{"compound": "amorphous In-Ga-Zn oxide (In:Ga:Zn = 3:2:1)", "system": "Ga atom (neighbours O at 1.88, 1.94, 1.99, 2.14 and 2.19 Å; H at 1.73 Å; nearest metal In at 2.89 Å; 1.73 Å from the defect) at interstitial H (charge -1; as H on metal; nearest metals Ga at 1.7 Å, Ga at 1.9 Å, Ga at 2.8 Å, Ga at 2.9 Å and In at 3.3 Å)", "method": "LAK on r2SCAN geometries", "remark": "such values missed their lab check; a learned potential made the glass; usually not the lowest form at this charge", "quadrupole coupling C_Q of ⁷¹Ga [MHz]": -20.6, "field-gradient asymmetry η": 0.42}
{"compound": "AlAs", "space_group": "F-43m", "system": "in uniaxial strain normal to (100), lateral lattice held", "method": "r²SCAN", "strain energy (at 1.2% tensile strain) [meV/atom]": 1.2, "strain energy (at 3% tensile strain) [meV/atom]": 7.5, "strain energy (at 6% tensile strain) [meV/atom]": 29.2, "strain energy (at 9% tensile strain) [meV/atom]": 64.2, "strain energy (at 12% tensile strain) [meV/atom]": 111.8, "strain energy (at 15% tensile strain) [meV/atom]": 170.7}